Simulation summary

HSE run on La8Bi7IO32 [P1] finished: enthalpy of formation = -1.9 eV/atom
r²SCAN run on NaCu6Ta8O24 [Pm-3] finished: shear modulus = 92 GPa, elastic modulus = 241 GPa
r²SCAN run on Ni₃Ga₂Si [P3̄m1] finished: theoretical density = 8.24 g/cm3, formation energy with respect to competing phases = 121 meV atom⁻¹, atomisation energy per atom = 4.40 eV/atom, density of states at the Fermi level = 0.31 per eV per atom
r²SCAN run on Ti₂Mo₂Au₆N₃ [R3̄m] finished: magnetization M = 0.0 μB/atom
r2SCAN+rVV10 run on NaLaTe₂ [R3̄m] finished: bulk modulus = 31 GPa
HSE run on K5Bi5Te4S6 [P-1] finished: computed smallest direct gap = 1.81 eV, computed SOC-corrected band gap = 0.94 eV
the study of doping limits (r2SCAN+rVV10, against HSE06's band edges) run on HgIn₄As₄Se [R3m] finished: n-type doping limit below the conduction band minimum = -0.64 eV, lowest Fermi level attainable by p-type doping, referenced to the VBM = 0.71 eV
r²SCAN run on Fe₃Rh₂Ga [P3̄m1] finished: enthalpy of formation = -0.3 eV/atom
r²SCAN run on Cu₆Zn₇Al₄Se₁₆ [I4̄3m] finished: shear modulus = 28 GPa, elastic modulus = 75 GPa
r2SCAN+rVV10 run on K5TlBi4S10 [R-3m] finished: enthalpy of formation = -0.9 eV/atom
r2SCAN+rVV10 run on Mg₂TeSe [P6̄m2] finished: shear modulus = 29 GPa, elastic modulus = 74 GPa
r2SCAN+rVV10 run on MgAlSbSe(112̄3) surface [R3m] (remark: may be polar) finished: E_surf = 0.9 J m-2
r²SCAN run on Mg4TiGe3O12 [R-3] finished: magnetization M = 0.0 μB/atom
HSE run on CuHf₄S₈ [Pmma] finished: computed band-gap energy = 0.0 eV
r2SCAN+rVV10 run on In₂Se₃ (diindium triselenide) [Fddd] finished: magnetization M = 0.0 μB/atom
r2SCAN+rVV10 run on Dy₆PtCl₁₀ [P1̄] finished: enthalpy of formation = -2.3 eV/atom
r²SCAN run on CaMnPt6Al2 [I4/mmm], elements: metals finished: lowest antisite pair formation energy = -0.40 eV
r²SCAN run on K₄ZnO₃(021) surface [Cc] finished: E_surf = 0.4 J m-2
r²SCAN run on Zr₁₉N₂₀ [R3m] finished: theoretical density = 6.97 g/cm3, formation energy with respect to competing phases = 13 meV atom⁻¹, atomisation energy per atom = 7.14 eV/atom, density of states at the Fermi level = 0.16 per eV per atom
optB86b-vdW run on CsLiO [R3̄m] finished: enthalpy of formation = -1.4 eV/atom
r2SCAN+rVV10 run on SrCd2As2 [Pnma] finished: magnetization M = 0.0 μB/atom
HSEsol run on Ag₂TeO₃ (silver tellurite) [P2₁/c] finished: enthalpy of formation = -0.6 eV/atom
r²SCAN run on Mn2GaB2 [Cmmm] finished: enthalpy of formation = -0.3 eV/atom
HSE run on YTa3N6 [P21/m] finished: N_v*K* for holes (HSE06) = 1.1, minimum effective mass of holes over all directions at the HSE06 level = 0.42 m0, largest eigenvalue of the HSE06 hole effective mass tensor = 1.47 m0, minimum same-k energy spacing between the topmost valence band and the next near the valence band maximum in HSE06 = 0.30 eV, assured p-type complexity factor at the HSE06 level = 1.1, assured valence-band density of states effective mass at the HSE06 level = 0.61 m0